Calculated properties

1. substitutional N at the O site in amorphous InGaZnO4 quenched at 3 K/ps, at an O site originally bonded to Zn at 1.96 Å, Ga at 2.02 Å, In at 2.19 Å, In at 2.26 Å, Fermi level at the conduction band minimum, against ½N2 and ½O2: HSE06 (remark: a learned potential made the glass; not checked against measurements, and a related check on crystals missed; a single hole may be bound too weakly; one site in one model) formation energy in charge state 0 4.86 eV
2. self-trapped-hole peroxide center with net charge +2 in amorphous In-Ga mixed oxide ([In]:[Ga] = 2:1), mean over sites at the top of the valence band, Fermi level at the conduction band minimum, against the perfect film: r²SCAN (remark: a learned potential made the glass; not checked against measurements, and a related check on crystals missed) formation energy in charge state +2 2.33 eV